DFT results

r2SCAN run on Mo (space group No. 229), substitutional-interstitial Ru-H pair (Ru on the Mo site), 108-site supercell, pair separation 2.85 Å, 2 common host neighbors, H coordinated by 4 Mo finished: shortest H-Mo interatomic distance = 1.83 Å